First-principles data

ordered Hg0.5Zn0.5S in #33 / HSE06 / calculated E_g 1.7 eV